Computed values

Crystal; Space group; Case; Theory; Remark; Result
Fe3Ge; #225; zinc on the germanium site (Zn_Ge), 1 out of 8; PBEsol; -; "total spin magnetic moment of the cell 42.27 μ_B; max. atomic spin moment m_s 2.532 μ_B"
ilmenite lithium metaniobate; -; zinc on the niobium site (Zn_Nb), dopant: Zn, 12.5%; r2SCAN; -; "total spin magnetic moment of the cell 3 μ_B; max. atomic spin moment m_s 0.611 μ_B"
ZrTiSnS6; #156; tantalum on the titanium site (Ta_Ti), 1 out of 4; r2SCAN+D3(BJ); doubtful; total spin magnetic moment of the cell 1 μ_B
MgInAlTe4; #82; titanium on the indium site (Ti_In), 1 out of 5; PBEsol; -; "total spin magnetic moment of the cell 1 μ_B; max. atomic spin moment m_s 0.716 μ_B"
CdI2-type nickel(IV) oxide; -; boron on the oxygen site (B_O), 1 out of 18; HLE16; -; "total spin magnetic moment of the cell 0.999 μ_B; max. atomic spin moment m_s 0.475 μ_B"
ordered AlP0.2As0.4Sb0.4; #160; neutral copper interstitial (Cu_i), simulation box of 40 atoms; EV93; doubtful: the moment doesn't fit the electron count, so bands are partly filled on this k-mesh; "total spin magnetic moment of the cell 0.564 μ_B; max. atomic spin moment m_s 0.052 μ_B"
Rb2VCl5Br; #107; neutral bromine vacancy (Vac_Br), simulation box of 36 atoms; HSEsol; -; "total spin magnetic moment of the cell 5 μ_B; max. atomic spin moment m_s 1.799 μ_B"
SrH2PbO2Br2; #8; nitrogen on the oxygen site (N_O) (2-fold site), 1 out of 16; MS0; -; "total spin magnetic moment of the cell 1 μ_B; max. atomic spin moment m_s 0.548 μ_B"
ordered NaBr0.25I0.75; #221; tellurium on the iodine site (Te_I), 1 out of 12; LAK; -; "total spin magnetic moment of the cell 1 μ_B; max. atomic spin moment m_s 0.425 μ_B"
RbSb; P21/c; Si substituting for Sb (8-fold site), 1 in 16; LDA; -; "total spin magnetic moment of the cell 0.984 μ_B; max. atomic spin moment m_s 0.470 μ_B"
SrAl6HfO12; #5; neutral aluminum vacancy (V_Al) (site 4 of 4), simulation box of 40 atoms; PBEsol; doubtful: the cell isn't fully relaxed; "total spin magnetic moment of the cell 3 μ_B; max. atomic spin moment m_s 0.421 μ_B"
CsBaIrH6; #216; tin on the iridium site (Sn_Ir), 1 out of 8; r2SCAN+rVV10; -; "total spin magnetic moment of the cell 1 μ_B; max. atomic spin moment m_s 0.021 μ_B"
wurtzite-stannite Cu2HgSiS4; -; cobalt on the mercury site (Co_Hg), 1 out of 4; r2SCAN+rVV10; -; "total spin magnetic moment of the cell 3 μ_B; max. atomic spin moment m_s 2.344 μ_B"
MgAgCl3; P21/m; neutral Ag vacancy, 40-atom cell; B1WC; doubtful; total spin magnetic moment of the cell 1 μ_B
ordered ZnS0.125Se0.875; #156; neutral zinc vacancy (V_Zn) (site 3 of 8), simulation box of 48 atoms; r2SCAN; doubtful: the moment doesn't fit the electron count, so bands are partly filled on this k-mesh; "total spin magnetic moment of the cell 0.804 μ_B; max. atomic spin moment m_s 0.099 μ_B"
beta-tellurium(VI) oxide; -; Au substituting for Te, 25% Au; vdW-DF-cx; -; "total spin magnetic moment of the cell 1 μ_B; max. atomic spin moment m_s 0.109 μ_B"